Simulation summary

product complex of the gas-phase reaction MoH2Cp2 + Si(OSiH3)3 → MoHCp2 + SiH(OSiH3)3, doublet; second reactant: a molecular model of an E′ centre, which is a threefold Si with an unpaired electron; surface modeled: silica; ωB97X-D3(BJ); Mo-H distance (bond that the reaction breaks): 3.67 Å; Mo-H Mayer bond order (bond that the reaction breaks): 0.00; Si-H distance (bond that the reaction forms): 1.47 Å; Si-H Mayer bond order (bond that the reaction forms): 0.98
amorphous Si3N4 with 4.3 NH2 and 4.3 NH per nm², full inhibitor layer of iodoethane (bound by EtI + H* → C2H5* + HI), 1.16 nm² cell, 5.2 molecules per nm²; HSE06-D3(BJ)//r²SCAN+rVV10 (remark: r2SCAN+rVV10 missed its lab check on layers' densities and losses; one patch of a glass that a learned potential made; the full layer is unfavourable at 200 °C and 100 Pa; the slab has a lower form; this layer may not form); mean reaction energy per molecule: 0.19 eV; reaction energy of putting back the most weakly held molecule: 0.43 eV
RuAl(201) [#221], unreconstructed, vicinal to Al-ended (100), lowest-energy edge termination in PBEsol at midway chemical potentials, whose least coordinated atom is Al with 6 neighbours, with 0.5 more Al atoms per period than the crystal and its terraces would have; LDA on rescaled PBEsol geometries (remark: not checked against measurements); work function: 4.08 eV
atomic F adsorbed on α-cristobalite SiO2(101) with 4.9 NH2 per nm², coverage 0.61 per nm², reacted: HF (with H from the surface, unbound); rev-vdW-DF2//r²SCAN+rVV10 (remark: not checked against measurements; the surface is metastable, as it has a lower form; other products may be lower); reactive adsorption energy from the gas (negative if exothermic): -1.93 eV
production of SH⁻ plus TiH₃ by dissociative attachment of a free electron to vapor-phase TiH₃(SH); PBE0-D3(BJ)//ωB97X-D3(BJ) (remark: not checked against measurements); thermochemical threshold energy at 0 K: 1.01 eV
H-covered Si(001)-2×1, strained by +3.0% in its plane, reaction GeH4(g) + H* → GeH3* + H2(g) (exchange with a surface group; the two bonds swap partners) at a surface Si atom, 2.51 nm² cell; r²SCAN+rVV10; zero-point correction to the activation barrier (from the adsorbed state): -0.04 eV; zero-point correction to the transition-state energy (relative to the separated reactants): 0.00 eV; zero-point correction to the adsorption energy before reaction: 0.03 eV; zero-point correction to the reaction energy (from the separated reactants to the separated products): -0.11 eV
an isolated pair of neutral S and Mn atoms, lowest electronic state found; scalar-relativistic r²SCAN; energy of the next electron configuration found above the lowest (0.45 Å apart): 0.64 eV; energy of the next electron configuration found above the lowest (0.7 Å apart): 0.42 eV; energy of the next electron configuration found above the lowest (0.8 Å apart): 0.57 eV; energy of the next electron configuration found above the lowest (0.9 Å apart): 0.41 eV; energy of the next electron configuration found above the lowest (1 Å apart): 0.35 eV; energy of the next electron configuration found above the lowest (1.1 Å apart): 0.04 eV
N on O's site in amorphous In-Ga-Zn oxide (In:Ga:Zn = 3:1:1), at an O site originally bonded to Zn at 1.91 Å, In at 2.02 Å, In at 2.03 Å; HSE06 (relaxed in HSE06) (remark: a learned potential made the glass; not checked against measurements, and a related check on crystals missed; the RPA puts such levels lower in energy; one site in one model); transition level below conduction band (+1/-1): 0.51 eV
amorphous oxide with a metal composition of In:Ga:Zn = 5:1:6, In atom (bonded to 5 O; 3.98 Å from the defect) (the higher in coupling of 2 such) at an O vacancy holding two H (charge 0; as two H on metals; the missing O was bonded to 3 In; nearest metals In at 2.0 Å, In at 2.4 Å, In at 2.5 Å, In at 2.6 Å and In at 3.1 Å); LAK on r²SCAN geometries (remark: such values missed their lab check, which had only other elements; a learned potential made the glass; includes a lasting rearrangement of the glass); quadrupole coupling C_Q of ¹¹⁵In: 129 MHz
wurtzite AlN [P63mc], interstitial C, charge -2, Cs symmetry, local vibrational mode: the highest of 2; PBEsol at r²SCAN's lattice; harmonic wavenumber: 1142 cm-1
Si2H6 adsorbed on Mo(321); RPBE//rev-vdW-DF2 (remark: the same calculation in rev-vdW-DF2 missed its lab check; some starts fell apart, so it may be short-lived); adsorption energy (negative if bound): -1.87 eV; formation energy (against SiH4(g) and H2(g)): -1.75 eV
gas-phase dissociation As(vinyl) → As + C2H3; CCSD(T)//ωB97X-D3(BJ) (remark: not checked against measurements); bond dissociation energy at 0 K: 2.73 eV
a-InGaZnO₄, O atom (bonded to 1 In and 2 Zn; 3.66 Å from the defect) at interstitial H (charge -1; as H on metal; nearest metals Zn at 1.8 Å, In at 2.0 Å, Ga at 2.8 Å, Ga at 3.1 Å and In at 3.2 Å); DFT-r2SCAN (remark: not checked against measurements; a learned potential made the glass; usually not the lowest form at this charge; without the cell's charged background, about 0.2 eV higher per unit of positive charge; with the core hole its sign may differ); initial-state O 1s binding-energy shift (relative to its element's mean in the defect-free film): -0.59 eV; initial-state O 1s binding-energy shift (relative to the same atom without the defect): 0.06 eV
O vacancy with 2 neighboring O replaced by 2 N, near the a-Al₂O₃/a-InGaZnO₄ interface, at a depth of 6.4 Å in amorphous InGaZnO₄ from interface 1; TASK (remark: one site in one model; a metastable level in HSE06; the glass itself may hold the carrier; includes a wider rearrangement of the stack; the same calculation in HSE06 missed its lab check); transition level above valence band of amorphous InGaZnO4 (+2/+1): 0.04 eV; transition level above valence band of amorphous InGaZnO4 (+1/0): 0.34 eV
N vacancy near the heterointerface of Al₀.₂₅Ga₀.₇₅N grown pseudomorphically on GaN(0001), 6.1 Å from interface 1 into the Al₀.₂₅Ga₀.₇₅N facing the Ga-polar (0001) face of GaN, bonded to 1 Al plus 3 Ga; DFT-r2SCAN (remark: one site in one model; shallow levels aren't counted); stable charge across the gap of GaN: 1 e
gas-phase dissociative electron attachment e⁻ + Ta(CH2Ph)Cl4 → Ta(CH2Ph)Cl3⁻ + Cl; r²SCAN-D4//ωB97X-D3(BJ) (remark: not checked against measurements); thermochemical threshold energy at 0 K: 2.05 eV
the aqueous reaction HF + [BF2(OH)2]⁻ → H2O + [BF3(OH)]⁻, undissociated molecules at 1 mol/L in pure water, no explicit solvent; DLPNO-CCSD(T)/CBS//B3LYP-D4 plus ωB97M-V/SMD solvation (remark: ωB97M-V favors borates' fluorination far too much, to judge by measurements; the continuum hydrates HF too weakly); Gibbs energy of reaction at 25 °C: -51.4 kJ/mol
cleavage of the Ge–O bond in GeH₃-OH by aqueous HF, 3 additional explicit H₂O, etchant at 1 mol L⁻¹, associative reaction path; ωB97M-V/C-PCM//B3LYP-D4 (remark: this method missed its lab check; the change with temperature is unreliable); log10 of the Eyring rate per bond in s⁻¹ (80 °C, 1 mol/L of etchant): 1.3
m-HfO₂, pair made of a N interstitial defect and a N interstitial defect (Nᵢ–Nᵢ), energetically preferred configuration in each charge state; DFT-HSE06 (remark: not checked against measurements); relaxation volume (charge +4, Fermi level at the valence band top): 13.0 Å³; relaxation volume (charge +4, Fermi level at the conduction band bottom): 13.3 Å³; slope of the formation energy with tensile biaxial strain in the (001) plane (charge +4, Fermi level at the valence band top): -237 meV/%; slope of the formation energy with tensile strain under uniaxial stress along [100] (charge +4, Fermi level at the valence band top): -58 meV/%
β-Ga2O3 (C2/m) with Si on 2.5% of the Ga sites (9.5×10²⁰ cm⁻³), periodic array of neutral dopants, site beside 4 O, at the undoped r2SCAN lattice, no spin-orbit coupling; LAK on r²SCAN geometries (remark: not checked against measurements); shift of the valence band edge on doping (aligned at the host's cores): -0.025 eV; spectral weight kept by the valence band edge: 95 %; share of the valence band edge on Si: 0.0 %; shift of the conduction band edge on doping (aligned at the host's cores): -0.034 eV; spectral weight kept by the conduction band edge: 99 %; share of the conduction band edge on Si: 0.6 %
Si₃₂C₁₆O₄₈H₃₂ model of organosilicate glass (SiCOH) in which one bridge in four is CH₂, one CO molecule, deepest energy well in a single cell, centered 3.36 Å from the closest atom of the undisturbed matrix, with a closest contact of 2.92 Å between C and H; r²SCAN on r²SCAN+rVV10 geometries (remark: not checked against measurements; the glass is a bond-switching model); solution energy (from the free gas, negative if bound): -0.12 eV
gas-phase dissociative ionization e⁻ + GaMe2(NH3) → GaMe(NH3) + CH3⁺ + 2 e⁻; CCSD(T)//ωB97X-D3(BJ) (remark: not checked against measurements); thermochemical threshold energy at 0 K: 11.46 eV
Si-doped Ru(0001)/bcc Ta(110) coincidence interface, one solute per 0.76 nm² of interface, lattice-matched at 6:5 surface cells with a 19.5° twist, mismatch strain of 0.2% and -1.8% taken up by Ta; RPBE (remark: the same calculation in r2SCAN missed its lab check; an idealized interface, with no sites tried inside the Ta; the conductor would break within itself first); Rice-Wang change in the work of separation per solute atom (negative if embrittling) (solute on the Ru fracture surface): -0.63 eV
cuprite (Cu2O), B-on-Cu substitution, with the pure elements as reservoirs; rev-vdW-DF2 with HSE06 band edges (remark: not checked against measurements); formation energy with Fermi level in mid gap: 0.32 eV; most stable charge with Fermi level in mid gap: 0.00 e
rhodium thermal ALD on Rh(111), metal precursor Rh(CH₂CHCH₂)₃, co-reactant 1,3-C6H8 (1,3-cyclohexadiene), doses: 10 Pa for 2 s then 100 Pa for 10 s, with 5 s purges, chd: 1,3-cyclohexadiene; a mean-field microkinetic model on r²SCAN+rVV10//rev-vdW-DF2 (worse than guessing on published processes) (remark: this model missed its lab check; the model has no sink for the precursor's carbon, so any that stays limits growth; no sign that the precursor is stable; the slab's lower magnetic state isn't used); highest temperature of the ALD window (scanned from 50 to 400 °C): 150 °C
gadolinium and tantalum co-doped tetragonal-phase HfO₂ (P42/nmc), at 6.25% and 6.25% of cation sites, respectively, zero stress, one Hf₂₈Gd₂Ta₂O₆₄ special quasirandom structure (SQS); DFT (LDA) (remark: not checked against measurements; the tetragonal cell is distorted, and is tetragonal only on average); mean optical permittivity: 5.24
Cu [Fm-3m], B migration by the interstitial mechanism; PBEsol on rescaled r²SCAN geometries (remark: the same calculation in r2SCAN missed its lab check on diffusivities); migration barrier for diffusion in three dimensions (without zero-point energy): 0.97 eV; migration barrier for diffusion in three dimensions (with zero-point energy from r2SCAN): 0.93 eV
Si substituting for Al at the (211) twin boundary in θ-CuAl₂, area per solute atom of 0.74 nm²; RPBE (remark: not checked against measurements); Rice-Wang change in the work of separation per solute atom (negative if embrittling) (solute at its most stable site on either fracture surface): -0.07 eV
gas-phase reaction [BeBr2]2 → 2 BeBr2; a collision-limit estimate on ωB97M(2)//PBE0-D3(BJ) (remark: not checked against measurements); log10 of an upper bound on the high-pressure rate constant in s⁻¹ (200 °C): 6.4; log10 of an upper bound on the high-pressure rate constant in s⁻¹ (300 °C): 8.3; log10 of an upper bound on the high-pressure rate constant in s⁻¹ (400 °C): 9.6
polar o-HfO₂ (Pca21) with 12.5% Y on the cation sublattice in adjacent-site clusters and 3.12% compensating vacancies on the O sublattice, σ = 0, Hf₂₈Y₄O₆₂ simulation cell, monodomain, direction 1 = longest axis, direction 3 = +P defined from the fluorite structure; DFT-r2SCAN (remark: not checked against measurements); elastic constant C11: 318 GPa; elastic constant C22: 398 GPa; elastic constant C33: 388 GPa; elastic constant C23: 139 GPa; elastic constant C13: 93 GPa; elastic constant C12: 144 GPa
bond-cleaving attack of F⁻ in water on the Nb–N bond of NbO(OH)₂-NHNbO(OH)₂ (a model cluster for an oxidized Nb nitride surface), pathway with the entering group first bound to the metal, at 1 M etchant with 3 more explicit waters; ωB97M-V/C-PCM//B3LYP-D4 (remark: this method missed its lab check; includes the metal's uptake of water; the metal may hold too few waters; forms with a further bridge, which can be much lower, were left out); Gibbs energy of the reactant complex relative to the separated reactants (25 °C): -62.6 kJ/mol; Gibbs energy of the first transition state relative to the separated reactants (Nb-F forms, 25 °C): -60.9 kJ/mol; Gibbs energy of the intermediate relative to the separated reactants (with the bond whole and a new group other than water on the metal, 25 °C): -124.5 kJ/mol; Gibbs energy of the product complex relative to the separated reactants (25 °C): -149.2 kJ/mol
gas-phase dissociative electron attachment e⁻ + HfCl(OEt) → Hf(OEt) + Cl⁻; B2GP-PLYP-D3(BJ)//ωB97X-D3(BJ) (remark: not checked against measurements; the spin-orbit correction may lower a closed shell slightly too much); thermochemical threshold energy at 0 K: 1.79 eV